{"compound": "Li2PbThBr8", "space_group": "P-1", "method": "r2SCAN+rVV10", "Th-site Vzz [×10²¹ V/m²]": 18.2, "Th quadrupolar asymmetry parameter ηQ": 0.48, "unsigned quadrupole coupling constant (QCC) of Th [MHz]": 1371, "highest zero-field quadrupole resonance frequency of the Th nuclei [MHz]": 395}
{"compound": "Ba2Au3In", "space_group": "Fmmm", "method": "r²SCAN", "interband imaginary permittivity ε″ at 0.5 eV": 56, "interband imaginary permittivity ε″ at 0.75 eV": 30, "interband imaginary permittivity ε″ at 1 eV": 19, "interband imaginary permittivity ε″ at 1.25 eV": 18, "interband imaginary permittivity ε″ at 1.5 eV": 17, "interband imaginary permittivity ε″ at 2 eV": 11}
{"compound": "Ni2RbS3", "space_group": "R-3m, #166", "method": "r²SCAN", "E(VB) − E(VB−1) [eV]": 0.00}
{"compound": "Na2CuPd2O6", "space_group": "C2/m", "method": "r2SCAN+U", "average volume of sodium atoms by Bader partitioning [Å3]": 8.1, "average volume of copper atoms by Bader partitioning [Å3]": 9.2, "average volume of palladium atoms by Bader partitioning [Å3]": 11.2, "average volume of oxygen atoms by Bader partitioning [Å3]": 13.4}